Calculated properties

HSE06 + spin-orbit coupling predicts that free carriers (electrons) in Ag2Ga2TeS3 in #5 has a Seebeck coefficient at 300 K (doping 1e+18 per cm³) of -268 μV/K, a Seebeck coefficient at 300 K (doping 1e+19 per cm³) of -103 μV/K and a Seebeck coefficient at 300 K (doping 1e+20 per cm³) of -27 μV/K. HSE06 predicts that ErCuS2 in #62 has an electronic permittivity of 6.35, a refractive index of 2.52, a birefringence of 0.130, a reflectance below the gap of 0.186 and an electronic polarisability of 12.3 Å³ per formula unit. r2SCAN predicts that palladium(IV) fluoride (PdF4) in #43 (temperature: 600 K) has a median free path (heat carriers) of 7.6 nm, a median speed (heat carriers) of 2.2 km/s and a median lifetime (heat carriers) of 3.2 ps. r2SCAN gives BeCdSi2As4 in #82 (temperature: 300 K) a lattice thermal conductivity of 17 W/(m K), an isotopically pure lattice thermal conductivity of 17 W/(m K), a lattice thermal conductivity in 100 nm grains of 6.1 W/(m K), a lattice thermal diffusivity of 9.8 mm²/s, an isochoric heat capacity of 1.69 MJ/(m³ K) and a heat capacity weighted anharmonic linewidth percent of frequency of 0.51. r2SCAN predicts that LaCu2In in Fm-3m has a mean on site force constant (La) of 130 N/m, a mean on site force constant (Cu) of 31 N/m and a mean on site force constant (In) of 69 N/m. HSE06 + spin-orbit coupling predicts that free carriers (electrons) in chalcopyrite beryllium silicon nitride in #122 has a Seebeck coefficient at 600 K (doping 1e+18 per cm³) of -515 μV/K, a Seebeck coefficient at 600 K (doping 1e+19 per cm³) of -323 μV/K and a Seebeck coefficient at 600 K (doping 1e+20 per cm³) of -160 μV/K. r2SCAN gives cesium neodymium tetraphosphate (CsNdP4O12) in #4 (remark: signs depend on the cell's orientation) a piezoelectric stress coefficient (e14) of 0.05 C/m², a piezoelectric stress coefficient (e16) of 0.08 C/m², a piezoelectric stress coefficient (e21) of 0.07 C/m², a piezoelectric stress coefficient (e22) of 0.03 C/m², a piezoelectric stress coefficient (e23) of -0.02 C/m² and a piezoelectric stress coefficient (e25) of -0.01 C/m². HSE06 + spin-orbit coupling predicts that hole-type charge carriers in Ba3Sr2Si2N6 in #15 has a Seebeck coefficient at 600 K (doping 1e+18 per cm³) of 700 μV/K, a Seebeck coefficient at 600 K (doping 1e+19 per cm³) of 502 μV/K, a Seebeck coefficient at 600 K (doping 1e+20 per cm³) of 306 μV/K and a Seebeck coefficient at 600 K (doping 1e+21 per cm³) of 126 μV/K. r2SCAN + spin-orbit coupling gives hole-type charge carriers in Ag3InAl2Se6 in #82 (remark: The undoped crystal's own electrons and holes change the coefficient by 10 μV/K or more up to 10¹⁸ per cm³ at 900 K, and the second set's often at heavier doping and lower temperature too. Those values hang on the gap, and on giving electrons and holes the same relaxation time. r2SCAN usually makes a gap too narrow. HSE06 gives these bands a gap of 1.75 eV) a Seebeck coefficient at 600 K (doping 1e+18 per cm³) of 679 μV/K, a Seebeck coefficient at 600 K (doping 1e+19 per cm³) of 482 μV/K, a Seebeck coefficient at 600 K (doping 1e+20 per cm³) of 291 μV/K and a Seebeck coefficient at 600 K (doping 1e+21 per cm³) of 128 μV/K. r2SCAN+rVV10 and r2SCAN gives Bi(HSeO3)(SeO3) in #36 an elastic constant (C44) of 2.3 GPa, an elastic constant (C55) of 0.9 GPa and an elastic constant (C66) of 12.1 GPa. HSE06 + spin-orbit coupling gives holes in Sr2Ag2ZrS5 in C2/m a highest power factor over relaxation time (300 K) of 4.0 ×10¹⁰ W/(m K² s), a highest power factor over relaxation time (600 K) of 9.7 ×10¹⁰ W/(m K² s) and a highest power factor over relaxation time (900 K) of 17 ×10¹⁰ W/(m K² s). r2SCAN gives europium borohydride (Eu(BH4)2) in #60 a highest phonon frequency of 2461 cm-1 and a highest longitudinal phonon frequency at gamma of 2461 cm-1.